Simulation summary

HSE06 on r²SCAN geometries gives a Zn atom (neighbours O at 1.96, 1.97, 1.97 and 2.08 Å; H at 1.73 Å; nearest metal Zn at 2.79 Å; 1.73 Å from the defect) at interstitial H (charge 0; as H on metal; nearest metals Zn at 1.7 Å, Zn at 1.8 Å, In at 2.4 Å, Zn at 2.5 Å and In at 3.2 Å) in amorphous InGaZnO<sub>4</sub> (remark: a learned potential made the glass; the isotropic part lacks core polarization; this form is never the stable one in HSE06) an a<sub>iso</sub>(⁶⁷Zn) of -42.8 MHz, a ⁶⁷Zn HFC tensor principal value of least magnitude of -30.2 MHz, a principal value of A(⁶⁷Zn) with the second-largest magnitude of -42.2 MHz and a principal ⁶⁷Zn HFCC (largest in magnitude) of -56.2 MHz.

r²SCAN predicts that a Zn atom (neighbours O at 2.01, 2.06 and 2.11 Å; nearest metal Zn at 2.92 Å; 2.1 Å from the defect) with the most spin in its sphere at an O vacancy (charge +1; the missing O was bonded to 4 Zn; nearest metals Zn at 1.8 Å, Zn at 2.1 Å, Zn at 2.3 Å, Zn at 2.5 Å and Zn at 3.4 Å) in amorphous ternary oxide containing gallium and zinc in a mole ratio of 1 to 5 (remark: not checked against measurements; a learned potential made the glass; the isotropic part lacks core polarization; this form is never the stable one in HSE06) has an a<sub>iso</sub>(⁶⁷Zn) of 298 MHz, a ⁶⁷Zn HFC tensor principal value of least magnitude of 289 MHz, a principal value of A(⁶⁷Zn) with the second-largest magnitude of 293 MHz and a principal ⁶⁷Zn HFCC (largest in magnitude) of 312 MHz.